First-principles data

compound	symmetry	case	theory	net magnetic moment [μB per atom]
CdI2-type FeI2	-	+3% biaxial strain parallel to (0001)	rev-vdW-DF2	0.00
FeCo3	P-3m1	P-3m1 order with 25% unlike pairs	LDA	1.85